Within r2SCAN meta-GGA, a regular As–As bond with an extra Cl near the interface of As-terminated In$_{0.5}$Ga$_{0.5}$As(001) capped by Al$_{2}$O$_{3}$ (interface 1 (Al$_{2}$O$_{3}$ on the upper As-terminated In$_{0.5}$Ga$_{0.5}$As(001) face), 1.2 Å into the In$_{0.5}$Ga$_{0.5}$As) (remark: one site in one model; the passivant doesn't stay bonded at the defect; includes a wider rearrangement of the stack; not checked against measurements) is found to have an energy gain on capture of a free Cl atom (positive if bound) without change of the charge state 0 of 3.13 eV, an E$_{b}$ vs. free Cl atom (E$_{F}$ = E$_{V}$ of In$_{0.5}$Ga$_{0.5}$As, positive when bound) of 3.17 eV, an E$_{bind}$(Cl) (isolated-atom reference, exothermic positive, E$_{F}$ at midgap of In$_{0.5}$Ga$_{0.5}$As) of 3.26 eV and a Cl binding energy relative to the gas-phase atom (positive when bound, electron chemical potential at the In$_{0.5}$Ga$_{0.5}$As CBM) of 3.36 eV.